Computed values

Ga6As3P2Sb [Cm] (+1% uniaxial strain along [001]) was studied in DFT-r2SCAN, where its median photon energy hν for optical transitions equals 3.507 eV, its strain energy E_s equals 0.794 meV/atom and its uniaxial stress (tension positive) equals 1.231 GPa.